DFT results

Crystal  Space group  Case  Functional  Remark  Result
t-HfO2 (100) slab in vacuum (P42/nmc, 8 cation layers)  -  indexed using lattice constants 3.6 × 3.6 × 5.2 Å, O-to-N exchange, 1 × (3 O out, 2 N in) per face per lateral cell of 37 Å²  r2SCAN+rVV10  not checked against measurements; it may have no barrier to the lower form; only metastable  effective co-ordination number of cation layer 1, counting inwards from each face and averaging the two 4.8; effective co-ordination number of cation layer 2, counting inwards from each face and averaging the two 5.6; effective co-ordination number of cation layer 3, counting inwards from each face and averaging the two 7.0; effective co-ordination number of cation layer 4, counting inwards from each face and averaging the two 6.8
isolated neutral Se–Bi atom pair  -  spin-polarized (unrestricted), lowest state found  scalar-relativistic r2SCAN  -  net number of unpaired electrons at 0.35 Å 1; net number of unpaired electrons at 0.4 Å 3; net number of unpaired electrons at 0.45 Å 3; net number of unpaired electrons at 0.5 Å 3; net number of unpaired electrons at 0.6 Å 3; net number of unpaired electrons at 0.7 Å 3
tritantalum pentanitride  Cmcm  Br replacing N, 8f site, 3-fold Ta coordination, ⟨d⟩ = 2.01 Å  HSE06 + a hydrogenic model with r2SCAN's band mass  -  E(+2/+1) - E_VBM 2.26 eV; E_CBM - E(+2/+1) 0.01 eV; E(+1/0) - E_VBM 2.27 eV; donor ionization energy (+1/0) 0.00 eV
W(CO)6 on a chlorinated rutile TiO2(110) slab with 2.6 terminal and 2.6 bridging Cl per square nanometre  -  non-dissociative adsorption, θ = 0.87 nm⁻²  HSE06-D3//r2SCAN+rVV10  not checked against measurements; depends on the slab's thickness  energy of adsorption, negative when adsorption is favorable -1.06 eV
amorphous In-Ga-Zn oxide (In:Ga:Zn = 4:2:3)  -  13 non-hydroxyl O atoms (those within 4 Å of the defect) at interstitial H (charge +1; as a hydroxyl; nearest metals Zn at 2.5 Å, In at 2.6 Å, Ga at 2.6 Å, In at 3.3 Å and Ga at 3.4 Å)  DFT-r2SCAN  not checked against measurements; a learned potential made the glass; includes a lasting rearrangement of the glass; without the cell's charged background, about 0.2 eV higher per unit of positive charge  average initial-state O 1s core-level binding energy shift relative to the same atoms in the defect-free structure -0.07 eV
NH3 adsorbed on PtSi(011) with Si termination (axes b < a < c)  -  surface cell area 1.58 nm²  harmonic free energies on rev-vdW-DF2  not checked against measurements; rough, and ignores reactions  equilibrium surface coverage at 200 °C under 10 Pa of NH3 0.6 per nm²; equilibrium surface coverage at 300 °C under 10 Pa of NH3 0.0 per nm²; equilibrium surface coverage at 400 °C under 10 Pa of NH3 0.0 per nm²
amorphous InGaZnO4  -  In atom (neighbours O at 2.11, 2.14, 2.16, 2.20 and 2.27 Å; nearest metal In at 3.22 Å; 4.95 Å from the defect) at an O vacancy (charge +1; the missing O was bonded to 1 In, 1 Ga and 2 Zn; nearest metals Ga at 1.9 Å, Zn at 2.2 Å, Zn at 2.3 Å, In at 2.4 Å and Zn at 3.3 Å)  DFT-r2SCAN  not checked against measurements; a learned potential made the glass; it may ionize in a larger cell; this method's Ga and In couplings were 30 to 70% too small in two measured radicals; the isotropic part lacks core polarization; this form is never the stable one in HSE06  ¹¹⁵In hyperfine tensor average (Axx + Ayy + Azz)/3 214 MHz; A_min(¹¹⁵In) (hyperfine principal value of smallest magnitude) 212 MHz; ¹¹⁵In HFCC (intermediate-magnitude principal component) 212 MHz; principal ¹¹⁵In hyperfine coupling constant of greatest magnitude 219 MHz
Hf0.5Zr0.5O2 in the monoclinic P21/c phase with cation-site fractions of 12.5% Al and 6.25% Ti and a compensating O-site vacancy fraction of 3.12%  -  fully relaxed, single Hf13Zr13Al4Ti2O62 SQS  r2SCAN+rVV10  -  effective coordination of Ti atoms 5.5; mean bond length at Ti sites 1.964 Å; effective coordination of O atoms 3.2; mean bond length at O sites 2.075 Å
tantalum tetratelluride  P4/mcc  r2SCAN-optimized geometry  LAK + Boltzmann transport with a constant mean free path  the same calculation in r2SCAN missed its lab check; without dispersion, so weakly bound layers or chains may lie too far apart; so anisotropic that a polycrystal's value can lie far from the mean  effective carrier density derived from the magnitude of the averaged Hall coefficient at 295 K 0.475 ×10²² cm⁻³; Hall mobility per nm of mean free path at 295 K 3.16 cm²/Vs
α-aluminium  -  r2SCAN-optimized geometry  r2SCAN + Boltzmann transport with a constant mean free path  this method missed its lab check  ordinary Hall effect (OHE) coefficient at 295 K (weak field, negative for electrons) -0.438 ×10⁻¹⁰ m³/C
gaseous RuHCl  -  name: chlorohydridoruthenium  PBE0-D3(BJ)//ωB97X-D3(BJ)  not checked against measurements  VDE of the anion 2.19 eV
electron-induced dipolar dissociation of gaseous SbF5 into F⁻ and SbF4⁺  -  -  r2SCAN-D4//ωB97X-D3(BJ)  not checked against measurements  0 K thermochemical threshold energy 10.89 eV
gas-phase dissociation ReO2(NMe2) → ReO(NMe2) + O  -  -  ωB97M-V//ωB97X-D3(BJ)  not checked against measurements  bond cleavage energy at 0 K 7.11 eV
polar orthorhombic ZrO2 (space group 29) with cation-site Sc at 6.25% and compensating O vacancies on 1.56% of the O sublattice  -  Zr30Sc2O63 SQS (one configuration), (001) film strained biaxially by +1%, collective polarization reversal with role reversal of polar and spacer layers  DFT-PBEsol  not checked against measurements  ferroelectric switching energy barrier 32.3 meV per formula unit; ΔE(reversed − initial), same dopant site occupancy 10.4 meV per formula unit; Psp (half the switching charge along c) 46.7 μC cm⁻²
(2×1)-reconstructed Si(100) surface with each dimer atom capped by one Cl  -  F atom (bonded to Si of the surface; 2.0 Å below the adsorbate-free surface's top heavy atom) of reacted XeF2 (split into Xe (with no bond to the surface) and 2 × F (on Si)), coverage 0.85 × 10¹⁴ cm⁻²  r2SCAN+rVV10  other products may be lower  bond length between adsorbate F and surface Si 1.62 Å
a-In-Zn-O (cation ratio In:Zn = 5:1)  -  O atom (bonded to 2 In and 2 Zn; 2.74 Å from the defect) at an O vacancy (charge +2; the missing O was bonded to 4 In and 1 Zn; nearest metals Zn at 2.2 Å, In at 2.5 Å, In at 2.6 Å, In at 2.7 Å and In at 2.8 Å)  HSE06 on r2SCAN geometries  such values missed their lab check; a learned potential made the glass  ¹⁷O quadrupole coupling C_Q (eQV_zz/h) -2.84 MHz
Dy-doped wurtzite GaN with Dy on 25% of cation sites  -  stress-free, single Ga36Dy12N48 special quasirandom structure, lowest-barrier path found without constraints for polarization reversal in 48 formula units  DFT-r2SCAN  not checked against measurements  ferroelectric switching energy barrier 85.2 meV per formula unit
gas-phase dissociative electron attachment e⁻ + In(CH2Ph)Cl2 → In(CH2Ph)Cl⁻ + Cl  -  -  PBE0-D3(BJ)//ωB97X-D3(BJ)  not checked against measurements  0 K thermochemical threshold energy 1.38 eV
single platinum atom substituted into the tungsten lattice 1.5 Å beneath the (100) face  -  -  r2SCAN+rVV10 on rescaled rev-vdW-DF2 geometries  the same calculation in rev-vdW-DF2 missed its lab check on pure metals  substitution energy of Pt for W relative to bulk Pt and bulk W 0.57 eV; E_seg (vs. equivalent site 4.6 Å deep, negative when this site is preferred) -0.26 eV
initially bare bixbyite In2O3(111), after replacing 6.8 O per nm² by S  -  1.78 nm² cell  HSE06//r2SCAN+rVV10  -  Ev of the slab's upper half relative to E_vac -6.98 eV; LUMO level of the upper half of the slab relative to vacuum -4.26 eV
Cl⁺ fragment ion production via e⁻ + BClBr2 → BBr2 + Cl⁺ + 2e⁻ in the gas phase  -  -  PBE0-D3(BJ)//ωB97X-D3(BJ)  not checked against measurements  0 K thermochemical threshold energy 17.94 eV
V_O near the GeO2/Ge(001) interface  -  5.1 Å into the amorphous GeO2 from interface 2, total charge 0, reaction: Ge-Ge + H2 → Ge-H + H-Ge  HSE06 + transition-state theory with a kT/h prefactor  one path at one site in one model; may include a change elsewhere in the stack; not checked against measurements  order of magnitude, log10(k/s⁻¹), of the forward rate with zero-point vibrational energy correction at 125 °C -7.1; order of magnitude, log10(k/s⁻¹), of the forward rate with zero-point vibrational energy correction at 400 °C 1.3; log10 of the ZPE-corrected reverse rate constant in s⁻¹ at 125 °C -18.9; log10 of the ZPE-corrected reverse rate constant in s⁻¹ at 400 °C -5.7
gas-phase reaction Te(NEt2)2 → Te(NHEt)(NEt2) + C2H4  -  -  PBE0-D3(BJ)  not checked against measurements  heat of reaction at 298 K (ΔH, negative if exothermic) 87.3 kJ mol⁻¹; reaction entropy at a temperature of 298 K and a pressure of 1 bar 172 J/(mol K)
reaction Ta(CH3)* + H* → Ta* + CH4* on Al-terminated Al3Ta(110)  -  -  harmonic transition-state theory on r2SCAN+rVV10//rev-vdW-DF2  the same calculation in rev-vdW-DF2 missed its lab check on barriers; the saddle is only one stage's, and another may be higher; DFT didn't follow the whole path  common logarithm of the rate constant of the back reaction in s⁻¹ per site, at 300 °C and unit coverages 9.2
tetragonal (P42/nmc) HfO2 with N on 9.38% of the anion sites and compensating vacancies on 4.69% of the O sites  -  stress-free, Hf32O55N6 cell  DFT-PBEsol  not checked against measurements; the tetragonal cell is distorted, and is tetragonal only on average; the atoms moved further after the cell was relaxed, which leaves some stress  shortest axis of the pseudocubic unit cell 5.047 Å; second-longest pseudocubic lattice parameter 5.061 Å; maximum pseudocubic lattice parameter 5.108 Å
zinc-blende InP  F-43m  Au on In's site  r2SCAN+rVV10 with HSE06 band edges  -  highest stable defect charge state 0.00 e; lowest value of q among the stable charge states -2 e
product complex of the gas-phase abstraction TiCpCl3 + SiH3 → TiCpCl2 + SiH3Cl  -  total electron spin 1/2  ωB97M-V//ωB97X-D3(BJ)  not checked against measurements  298 K enthalpy referenced to the isolated reactants -164.6 kJ mol⁻¹
a-In-Ga-O (cation ratio In:Ga = 3:1)  -  random atom, undefected  HSE06 ΔSCF on r2SCAN geometries  not checked against measurements; a learned potential made the glass  average O 1s BE shift for the 5 sites with 3 In and 1 Ga nearest neighbors (vs. the O mean in the defect-free film) 0.33 eV; O 1s BE shift vs. the defect-free film's O mean (average of the 6 sites with 4 In as bonded neighbors) 0.11 eV; average O 1s BE shift for the 6 sites with 1 In and 2 Ga nearest neighbors (vs. the O mean in the defect-free film) 0.03 eV
amorphous Si2N2O network  -  reaction Si-N + NH3 → Si-NH2 + H-N of one molecule with one Si-N bond, post-reaction structure, one 1.79 Å bond selected for a low transition state, 4 N on the attacked Si, 3 Si on the leaving N, angles to that bond at N of 93° and 156°  r2SCAN+rVV10  a learned potential made the glass  atoms-in-molecules (AIM) charge on the Si undergoing attack 3.10 e; q_Bader(leaving N) -2.00 e; QTAIM charge of the molecule's N atom -1.64 e; net Bader charge on the transferring H 0.45 e
wurtzite GaN co-doped with Mg (16.7% of cation sites) and Zr (16.7% of cation sites)  -  σ = 0, Ga32Mg8Zr8N48 SQS (one configuration), homogeneous P reversal, wurtzite → h-BN-like → inverted wurtzite  DFT-r2SCAN  not checked against measurements  ferroelectric switching energy barrier 239.4 meV per formula unit; ΔE(reversed − initial), same dopant site occupancy -1.0 meV per formula unit; Psp (half the switching charge along c) 118.7 μC cm⁻²
thermal ALD of RuAl on Al-terminated RuAl(100) from RuCl4, then Al(CH3)2Cl, then H2  -  doses: 10 Pa for 2 s then 100 Pa for 10 s then 100 Pa for 10 s, with 5 s purges  a mean-field microkinetic model on rev-vdW-DF2 (worse than guessing on published processes)  this model missed its lab check; growth from the precursor alone may be false; saturation is unsure, as dense layers rebuild the surface; by-products leave only because the model's crowding weakens their binding; unlimited, CVD-like growth from an endless supply of gas, off the film's composition, with solid C favoured; the outcome rests on a by-product's vapour pressure, which is very unsure  net growth per cycle (GPC) of Al at 400 °C 9.8 atoms/nm²; net growth per cycle (GPC) of Ru at 400 °C 4.8 atoms/nm²
SiO2(101) (α-cristobalite, OCH3 coverage 4.9 nm⁻²)  -  reaction BuSH → SBu* + H* (by S-H scission, opening one of the surface's Si-O bonds; BuSH = butanethiol), 1.63 nm² supercell  HSE06-D3(BJ)//r2SCAN+rVV10  not checked against measurements  annealed-surface reaction energy, separated reactants to adsorbed products 1.04 eV